Hg₃Zn₃Se₄Te₂ (#8), at a pressure of 0.5 GPa; r2SCAN; longest Zn bond length in the first coordination shell: 2.652 Å; relative volume change: -0.935 %
LuZn₂SbSO₅ (#1); r²SCAN+D3(BJ); harmonic mean of the directional hole effective masses: 1.161 m_e